First-principles data

compound  system  functional  shortest Hf(adsorbate)-Al(surface) bond length [Å]  shortest N(adsorbate)-Al(surface) bond length [Å]  largest Δr(Hf–N) upon adsorption [Å]  largest Δr(C–N) upon adsorption [Å]  largest Δr(C–H) upon adsorption [Å]
Hf(NEtMe)4 adsorbed on bare Al(111)  coverage 0.69 per nm², intact  r2SCAN+rVV10  3.23  1.98  0.327  0.041  -0.011